Simulation summary

Formula	Symmetry	Case	Functional	Result	experiment
ordered Mg₀.₅Zn₀.₅O	I-42d	-	PBE+D3(BJ)	ΔE vs. Cmmm order -2.893 meV atom⁻¹	-
ordered Hf₀.₅Zr₀.₅O₂	Pmmn	-2% biaxial strain parallel to (001)	HSE06@PBE	calculated band-gap energy 6.37 eV	-
ordered Hf₀.₂₅Zr₀.₇₅Si	Pmm2	in the HfTi₃Si₄ lattice	DFT-PBE	average nearest-neighbour interatomic distance 2.656 Å; average distance from the Zr site to its 12 nearest neighbors 2.805 Å	-
Mn₂AlGa₂	Cmmm	-	DFT-PBE	ρ_calc 6.412 g/cm^3; average nearest-neighbour interatomic distance 2.596 Å; cell length a 3.800 Å; unit-cell parameter c 2.743 Å; average distance from the Ga site to its 2 nearest neighbors 2.534 Å	-
ordered Ga₀.₂₅Al₀.₇₅N	P-43m	-	DFT-PBEsol	static k value 8.9	-
TiCoSi	Pnma	-	SevenNet-l3i5 (machine-learned potential)	mean atomic volume 12.9 Å³ per atom	-
ZrPt₂NiSi₄	Pm	+1.2% strain applied along the [001] axis	DFT-PBE	density of electronic states g(E) within roughly 0.2 eV on either side of the Fermi level 0.562 states/eV per atom; E_strained − E_unstrained 0.646 meV atom⁻¹; axial stress under uniaxial loading (tensile positive) 0.911 GPa	-
Pt4FeAl3	P3m1	-	MACE-MPA-0 (machine-learned potential)	wavenumber of the lowest-lying optical phonon at the Brillouin zone centre (negative if imaginary) 36.10 cm⁻¹	-
ordered Cd₀.₅Zn₀.₅S	P3m1	+1.5% biaxial strain parallel to (0001)	Stillinger-Weber (force field)	E_strained − E_unstrained 4.731 meV atom⁻¹; direction-averaged in-plane stress σip (positive for tension) 2.255 GPa	-
FeCoPd₂	Cmmm	-	rSCAN	magnetic moment 1.48 μB/atom	-
2H-aluminum nitride	-	-2.4% biaxial strain parallel to (0001)	GW (G0W0@LDA)	calculated band-gap energy 6.46 eV	unstrained AlN (wurtzite, P63mc): band gap 6.23 eV (direct)
Sc₂AlN₃	P-3m1	+3% strain along [1-100], no Poisson relaxation	rSCAN	E_strained − E_unstrained 12.19 meV atom⁻¹; axial stress under uniaxial loading (tensile positive) 12.62 GPa	-